First-principles data

formula, space group, case, method, remark, result
columbite MnNb2O6, -, -, r²SCAN+U, -, net magnetic moment μ 0.00 μB/atom
TcFe8, Fmmm, -, r²SCAN, -, bulk modulus B 181 GPa
MgCd2S3(100) surface, Cmc21, -, r²SCAN+rVV10, -, EA (semi-local DFT) 4.32 eV; ionization energy (IE) calculated with a semilocal XC functional 6.71 eV
Tl5Cu14Se10, C2/m, -, "a learned potential, on slabs that it relaxed and DFT didn't", -, "mean surface energy γ of the equilibrium morphology (slabs relaxed by ML force field, not by DFT) 0.45 J/m²; fractional contribution of the dominant facet family to the Wulff surface area, using MLFF-relaxed rather than DFT-relaxed slabs 23 %; flatness of the Wulff polyhedron based on surface slabs relaxed only with a machine-learned force field 1.626; elongation of the Wulff polyhedron based on surface slabs relaxed by a machine-learned force field instead of DFT 1.02; sphericity of the equilibrium crystal shape from slabs relaxed with a machine-learning potential rather than DFT 0.90"
MgPt7, Fm-3m, -, r²SCAN, -, volumetric mass density 18.95 g/cm3; decomposition energy (negative if stable) -18 meV/atom; cohesive energy 5.51 eV/atom; electronic DOS g(EF) 1.14 per eV per atom
Bi5CuS8(31-1) surface, C2, -, r²SCAN+rVV10, -, γ_surf 0.47 J/m²
BaIn2Se4, Fddd, chromium incorporated on the indium sublattice, "the study of a defect (r²SCAN+rVV10, against HSE06's band edges)", -, "defect formation energy for a midgap Fermi level, minimized over the allowed atomic chemical potentials 0.95 eV"
Mg2HgZn2Se5, I-4m2, -, r²SCAN+rVV10, -, theoretical energy gap 1.41 eV
Pb3Bi2Te6, R-3m, -, HSE, without spin-orbit coupling, theoretical energy gap 1.00 eV
MgHgSeS, R3m, interstitial hydrogen atom, "the study of a defect (r²SCAN+rVV10, against HSE06's band edges)", -, "defect formation energy for a midgap Fermi level, minimized over the allowed atomic chemical potentials 1.19 eV"
Zr10In3Bi3, P-62m, -, r²SCAN, -, elongation ratio of the Wulff shape 1; flatness of the Wulff polyhedron 1.03; proportion of the equilibrium particle surface occupied by the dominant facet type 31.7 %; weighted surface energy of the Wulff shape 1.42 J/m²; nanoparticle formation energy (size 5 nm) -0.171 eV/atom; ECS sphericity 0.97
ScPt2In7(100) surface, I4/mmm, -, r²SCAN, -, γ_surf 0.90 J/m²
LaPd, Cmcm, -, r²SCAN, -, volume 25.6 Å³ per atom
Mn3Pd7, C2/m, (20-1) surface, r²SCAN, -, γ_surf 1.78 J/m²
Ca4Sb2S(112) surface, I-42d, -, r²SCAN+rVV10, may be polar, γ_surf 0.74 J/m²
Ba3SrTi4O12, I4mm, (310) surface, r²SCAN, -, γ_surf 1.17 J/m²